Crystal & System & Theory & Remark & O 1s BE shift (initial state only) vs. mean O BE of the defect-free film [eV] & Initial-state O 1s core-level binding energy shift relative to the same atom in the defect-free structure [eV] \\
\hline
amorphous form of In$_{2}$O$_{3}$ & O atom (bonded to 3 In; 3.06 Å from the defect) at an O vacancy (charge +2; the missing O was bonded to 3 In; nearest metals In at 2.3 Å, In at 2.3 Å, In at 2.6 Å, In at 3.0 Å and In at 3.5 Å) & DFT-r2SCAN & not checked against measurements; a learned potential made the glass; includes a lasting rearrangement of the glass; without the cell's charged background, about 0.2 eV higher per unit of positive charge; with the core hole its sign may differ & 0.04 & 0.16 \\